Simulation summary

At the HISS level, Na2PdSe2 (100) [Cmc21, no. 36] (3.7 Å thin film) shows a VBM depth below vacuum of 4.8 eV.

At the r2SCAN+rVV10 level, Na2ZnPH (100) [P21/m, no. 11] (17.9 Å thin film) shows a VBM depth below vacuum of 2.3 eV.

At the r2SCAN level, hexagonal LaH3O3 (0001) [P63/m, no. 176] (5.7 Å thin film) shows a VBM depth below vacuum of 5.7 eV.

According to HSE06, Ag2HgGeSe2Te2 (110) [Fmm2, no. 42] (12.3 Å thin film) (remark: doubtful: the cells may differ in a second way, such as a distortion that only some of them made, so their differences needn't come from the stated change) has a VBM depth below vacuum of 6.0 eV.

At the r2SCAN level, Ag2GeS2Se (110) [Cmc21, no. 36] (12.0 Å thin film) shows a VBM depth below vacuum of 5.9 eV.

According to PBEsol+D3, Na5HCl4 (11-20) [R-3m, no. 166] (7.8 Å thin film) has a VBM depth below vacuum of 4.6 eV.

According to r2SCAN, Cs2SnCl4Br2 (100) [I4/mmm, no. 139] (7.5 Å thin film) has a VBM depth below vacuum of 7.2 eV.

According to HSE06, a neutral missing Cd atom in a sheet of CdI2 (supercell size: 36 atoms) has a VBM depth below vacuum of 6.9 eV.

According to HSE06, GaAlAsSb (100) [Pmm2, no. 25] (14.6 Å thin film) has a VBM depth below vacuum of 5.1 eV.

According to HSE06, IrP2 (010) [P21/c, no. 14] (5.8 Å thin film) has a VBM depth below vacuum of 5.6 eV.

At the r2SCAN+D3(BJ) level, RbScTe2 (11-20) [P63/mmc, no. 194] (6.4 Å thin film) shows a VBM depth below vacuum of 4.2 eV.

At the HSEsol+SOC level, Sc2PBi (11-20) [P63/mmc, no. 194] (5.7 Å thin film) (remark: doubtful: this k-mesh is coarse for a metal) shows a VBM depth below vacuum of 4.2 eV.